First-principles data

Sc3In3Ga2N8 (Cm), neutral In vacancy (site 2 of 3), 48-atom cell; DSH (remark: doubtful: the moment doesn't fit the electron count, so bands are partly filled on this k-mesh); calculated widest gap near the Fermi level 0.912 eV; calculated gap between filled and empty levels 0.000 eV; net spin moment of the cell 2 μB; largest spin moment on one atom 0.600 μB
Hg2Zn2S3Te (Pm), Sb-for-S substitution (site 3 of 6), 1/12 substitution; HSE06; calculated widest gap near the Fermi level 0.222 eV; calculated gap between filled and empty levels 0.000 eV
Sn2Zr3Se8 (C2/m), Ge substituting for Sn, 1 in 4; HSE06; calculated widest gap near the Fermi level 1.246 eV; calculated gap between filled and empty levels 1.246 eV
CuAlSeTe (Cc), S substituting for Te, 1 in 10; HSE06; calculated widest gap near the Fermi level 2.165 eV; calculated gap between filled and empty levels 2.165 eV
O3-lithium chromium oxide; r²SCAN (remark: not the ground state); calculated widest gap near the Fermi level 2.190 eV; calculated gap between filled and empty levels 2.190 eV
In3GaTeSe3 (Cm), S-for-Te substitution (next to 3 In), 1/6 substitution; r2SCAN+D3(BJ); calculated widest gap near the Fermi level 0.568 eV; calculated gap between filled and empty levels 0.568 eV
calcium orthostannate (Pbam), Rh-for-Sn substitution, 1/4 substitution; HSE06; calculated widest gap near the Fermi level 1.993 eV; calculated gap between filled and empty levels 1.993 eV; net spin moment of the cell 1 μB; largest spin moment on one atom 0.661 μB [experiment: undoped Ca2SnO4 (Pbam): band gap 5.05 eV]
lithium hexafluorovanadate(III) (C2/c), neutral F monovacancy (site 1 of 9), supercell size: 60 atoms; HSE06 (remark: doubtful); calculated widest gap near the Fermi level 2.553 eV
H6NC2OCl (P21/m), Si-for-N substitution, 1/4 substitution; HSE06+D3(BJ) (remark: doubtful); calculated widest gap near the Fermi level 2.505 eV
La2NiPtO6 (C2/m); r²SCAN (remark: not the ground state); calculated widest gap near the Fermi level 1.604 eV; calculated gap between filled and empty levels 1.604 eV
Al2B3N5 (Imm2); LDA; calculated widest gap near the Fermi level 3.047 eV; calculated gap between filled and empty levels 3.047 eV
CdZn5S3Se3 (R3), neutral S monovacancy (site 2 of 3), supercell size: 24 atoms; AM05; calculated widest gap near the Fermi level 1.446 eV; calculated gap between filled and empty levels 1.446 eV